## hydroxylated monoclinic HfO2(-111), with 2.3 terminal OH and 2.3 bridging OH per nm², reaction O-H* + MoCl5 → O-MoCl4* + HCl (with that O pulled off the surface), 1.31 nm² cell, gas at 10 Pa
transition-state theory on optB88-vdW//r²SCAN+rVV10 results
remark: not checked against measurements; other bonds change too; with estimated vibrations
Arrhenius-form activation energy for release of the gaseous product from the surface at 250 °C: 0.38 eV
log10 of the desorption rate constant of the gaseous product in s⁻¹ at 250 °C: 11.5